First-principles data

| crystal | space group | system | functional | remark | isotropic ¹⁹⁵Pt hyperfine coupling constant A_iso [MHz] |
|---|---|---|---|---|---|
| diamond cubic silicon | Fd-3m, #227 | pair made of a lithium interstitial and a substitutional platinum impurity (Li_i–Pt_Si), charge -1, spin 1, about Cs symmetry, nucleus: Pt with 4 Si at 2.32 to 2.35 Å and 1 Li at 2.45 Å, part of the defect and with the most spin | PBEsol on HSE06 geometries | transition-metal guests' couplings missed their lab check; the ground state is unsure; sensitive to the k-mesh; much of the isotropic part may be the PAW potential's error; rough, as it's sensitive to the k-mesh; the orbital term is left out, and may be large | 39.3 |
| 3C-silicon carbide | - | platinum on the silicon site (Pt_Si), 3C polytype, charge -1, spin 3/2, about Td symmetry, nucleus: Pt with 4 C at 2.07 Å, part of the defect and with the most spin | DD-PBE0 on HSE06 geometries | transition-metal guests' couplings missed their lab check; much of the isotropic part may be the PAW potential's error; the orbital term is left out, and may be large | -417 |
| ZB gallium arsenide | - | platinum interstitial (Pt_i), charge +1, spin 1/2, about C1 symmetry, nucleus: Pt with 3 As at 2.36 to 2.62 Å and 3 Ga at 2.43 to 2.73 Å, part of the defect, 2.36 Å from the atom with the most spin | PBEsol on HSE06 geometries | transition-metal guests' couplings missed their lab check; much of the isotropic part may be the PAW potential's error; the orbital term is left out, and may be large | -258 |